Simulation summary

Within RS-DDH, Bi substituting for Cd in Cu2CdSiS2Se2 (C2) (1 in 4) is found to have a calculated energy gap between occupied and unoccupied states of 0.000 eV.

Within optB88-vdW, NbWMo2Se8 (Imm2) (remark: doubtful: the cell's symmetry or starting geometry may have kept it from a lower structure) is found to have a density of electronic states g(E) within roughly 0.4 eV on either side of the Fermi level of 0.289 states/eV per atom.

Bi_Sb (site 2 of 2) in SbS2 (C2/m) (1 in every 12 substituted) was studied in GAM (remark: doubtful: it includes the strain energy of another functional's geometry), where its substitution energy equals -0.17 eV.

Within DFT (LDA), MgHgZnS3 (010) (Imm2) (film 8.0 angstroms in thickness) is found to have an E_vac − E_VBM of 6.05 eV.